First-principles data

## Y2CS [R-3m]
optB88-vdW results
calculated VBM–CBM gap: 0.0 eV

## CaNaAs [F-43m]
GGA-PBEsol results
remark: doubtful
hole effective mass mh* harmonically averaged over directions: 2.770 m₀

## Mo2PbCaO8 [I-4]
revTPSS results
calculated VBM–CBM gap: 3.1 eV

## SrHOCl [C2/m]
r²SCAN results
volume per atom: 19 Å³ per atom

## BiZnPd5 [P4/mmm]
r²SCAN results
volume per atom: 17 Å³ per atom

## Co3Ir4V [I4/mmm]
GGA-PBEsol results
D(E) averaged from about 0.2 eV below to about 0.2 eV above EF: 1.129 states/eV per atom
near-EF spin polarization: 1.92 %
VRH shear modulus G: 181.1 GPa
VRH Young's modulus: 447.8 GPa
C11: 447.0 GPa
C12: 168.1 GPa

## CoNiAlSi2 [Cm]
HSE results
remark: doubtful: it includes the strain energy of another functional's geometry
relative energy E_rel (reference: P2/c ordering): 6.974 meV atom⁻¹

## NiPdZn10 [Imm2], +0.75% uniaxial strain along [010]
LDA results
D(E) averaged from about 0.4 eV below to about 0.4 eV above EF: 0.282 states/eV per atom